crystal  case  theory  remark  ⁷¹Ga C_Q [MHz]
a-InGaZnO4 at a low density of 5.24 g/cm³  Ga atom (bonded to 4 O at 1.79 to 1.89 Å), defect-free quenched configuration #8  HSE06 on r2SCAN geometries  such values missed their lab check; a learned potential made the glass  19.1